Calculated properties

Crystal	Method	Remark	Dissociation energy at 0 K [eV]
gas-phase dissociation Hf(NMe2)(OH)⁺ → Hf(OH) + NMe2⁺ (rearranged)	ωB97M-V//ωB97X-D3(BJ)	not checked against measurements	3.43